First-principles data

* LaNiRhSn2 (space group P4/nmm), -1.5% biaxial strain in the (001) plane: DFT-PBEsol (remark: doubtful) N(E) within ~0.2 eV of E$_{F}$ 0.511 states/eV per atom